First-principles data

compound & system & functional & remark & result \\
\hline
O vacancy holding one H in amorphous In-Sn oxide (In:Sn = 5:1) & site mean, E$_F$ set to the CBM, μ values = ½E(O$_2$) and ½E(H$_2$) & HISS & a learned potential made the glass; not checked against measurements & formation energy (charge +1) 3.06 eV \\
CH$_2$CHCH adsorbed on (110)-oriented, Al/Rh-terminated RhAl after prior adsorption of 5.9 AlCl per nm² & A = 1.01 nm² & rev-vdW-DF2 & this method missed its lab check on clean surfaces; an adsorbed state may be short-lived & formation energy (against CH4(g) and H2(g)) 4.38 eV; change in adsorption energy from the clean surface (positive if weaker) 1.17 eV \\